Formula & System & Method & Remark & Thermodynamic transition level ε(0/-1) relative to the Si valence band maximum [eV] \\
\hline
N on Si's site near the interface of SiO2 on Si(001) & 1.5 Å into the Si from interface 2, at a site bonded to 2 O + 2 Si & TASK & one site in one model; a nearby site is lower; a lower state of another sort isn't counted; includes a wider rearrangement of the stack; its rebonding leaves an atom further out short of a bond; the same calculation in HSE06 missed its lab check & 0.22 \\